SnCu₆ (space group R-3m) / GFN1-xTB (tight binding) / volume: 14.1 Å³ per atom
CdNaRbTe₂ (space group P2/m) / HSE06 hybrid DFT / computed band gap: 2.27 eV